Computed values

| Crystal | System | Method | Hirshfeld spin population on the C atom that bears no H | Hirshfeld spin population on the N atom |
|---|---|---|---|---|
| gaseous CH2=CHCN⁺ | doublet, cation of: acrylonitrile | ωB97X-D3(BJ) | 0.00 | 0.38 |